When the dissociation of adsorbed Rh(CH2CHCH2)3 to adsorbed Rh(CH2CHCH2)2 and CH2CHCH2 on the Rh(211) surface with NH preadsorbed at a coverage of 7.9 nm⁻² (slab cell with a surface area of 1.78 nm²) is calculated with optB88-vdW//rev-vdW-DF2 (remark: the same calculation in rev-vdW-DF2 missed its lab check on clean surfaces' barriers; the clean surface's value is doubtful), the E_TS(covered) − E_TS(clean), both relative to the gas phase is 2.27 eV.
We ran r2SCAN+rVV10//rev-vdW-DF2 on the reaction MoO2(acac)2* → MoO2(CH3C(O)CHC(CH2)O)(acac)* + H* on Mo(321) precovered with 7.8 O per nm² (1.67 nm² cell, acac: acetylacetonate) (remark: the same calculation in rev-vdW-DF2 missed its lab check on clean surfaces' barriers; the clean surface was searched harder than the layer; it binds differently on the clean surface) and found that its E_TS(covered) − E_TS(clean), both relative to the gas phase is 3.65 eV.